## CoSi2 [Fm-3m, cubic], cobalt vacancy (V_Co)
PBEsol results
remark: the same calculation in r2SCAN missed its lab check on diffusion in compounds
E_f,eff (300 °C, stoichiometric composition): 0.72 eV